compound  symmetry  theory  result
Pt12RhSb3  P4/mmm  r²SCAN  partial DOS of Rh 4d states at EF per eV and Rh atom 2.28; partial DOS of Pt 5d states at EF per eV and Pt atom 0.58; partial DOS of Sb 5s states at EF per eV and Sb atom 0.046; partial DOS of Sb 5p states at EF per eV and Sb atom 0.18
MnCo5  Cmmm  r²SCAN  compression modulus 179 GPa